- Zn(0001)/TiO2-terminated BaTiO3(001) interface: r²SCAN+rVV10 interface distance d_int 2.41 Å
- Ti(0001)/KMgF3(110) interface: r²SCAN+rVV10 interface distance d_int 1.52 Å
- Nb(110) on HfO2(001) (baddeleyite structure): r²SCAN+rVV10 interface distance d_int 1.47 Å
- Pt(001)/K-terminated KMgF3(001) interface: r²SCAN+rVV10 interface distance d_int 2.90 Å
- Al(111)/MgF2(101) interface: r²SCAN+rVV10 interface distance d_int 2.24 Å
- Bi(0001)/K-terminated KMgF3(001) interface: r²SCAN+rVV10 interface distance d_int 3.79 Å
- Ni(001)/Zr-terminated CaZrO3(010) interface: r²SCAN+rVV10 interface distance d_int 1.65 Å
- TiN(001)/La2SiO5(100) interface: r²SCAN+rVV10 interface distance d_int 2.15 Å
- Pd(001) on BeO(10−10) (wurtzite structure): r²SCAN+rVV10 interface distance d_int 2.25 Å
- Rh(001)/CaSnO3(001) interface: r²SCAN+rVV10 interface distance d_int 1.89 Å
- TiAl(101) on ZrO2(110) (polar orthorhombic hafnia structure): r²SCAN+rVV10 interface distance d_int 1.09 Å
- Pt(001)/quartz-type SiO2(0001) interface: r²SCAN+rVV10 interface distance d_int 3.00 Å
- W(110)/KTaO3(110) interface: r²SCAN+rVV10 interface distance d_int 1.48 Å
- W(110)/Y2O3(110) interface: r²SCAN+rVV10 interface distance d_int 2.29 Å
- W(110)/TiO2-terminated SrTiO3(001) interface: r²SCAN+rVV10 interface distance d_int 2.11 Å